tetragonal CuRh₂Ti in No. 123 was studied in PET-OMat-S (machine-learned potential), where its average volume per atom equals 13.8 A^3/atom.